First-principles data

Within r2SCAN+rVV10, CaCoC2O6 in R-3 is found to have a largest local spin magnetic moment μ_spin of 2.678 Bohr magnetons. Within hybrid DFT (HSE06), a (110) film of VIr8 (about 11 Å thick ({100} on the underlying cubic axes), with Co for the outermost Ir) is found to have a largest local spin magnetic moment μ_spin of 2.377 Bohr magnetons.